Ba2PrSbO6 (R-3) by r²SCAN => effective mass of holes in the a–b plane 3.9 m_0, c-axis hole effective mass 3.9 m_0
Ag2CdGaF8 (P2/m) by r²SCAN => energy above the convex hull 41 meV per atom, cohesive energy (E_coh) 3.48 eV per atom, calculated density 5.30 g/cc
TlPtF6 (R-3) by r²SCAN => atomic volume 16.0 Å3/atom
La6ZnSb2 (P-62m) by r²SCAN+rVV10 => calculated SOC-corrected band gap 0.00 eV
RbIrCdH6 (P312) by HSE => calculated smallest direct band-gap energy E_g,dir 4.28 eV, calculated SOC-corrected band gap 3.67 eV, calculated min. direct gap (incl. SOC) 3.89 eV
KCuF6 (R-3m) by r²SCAN => atomic volume 14.1 Å3/atom
RhPt5 (C2/m) by r²SCAN => site-resolved magnetic moment (Rh) 1.10 μ_B
CaPdAu2Ga4 (R-3m) by r²SCAN => imaginary dielectric function ε_2 (interband only) at 0.5 eV 47, imaginary dielectric function ε_2 (interband only) at 0.75 eV 16, imaginary dielectric function ε_2 (interband only) at 1 eV 27, imaginary dielectric function ε_2 (interband only) at 1.25 eV 29, imaginary dielectric function ε_2 (interband only) at 1.5 eV 25, imaginary dielectric function ε_2 (interband only) at 2 eV 26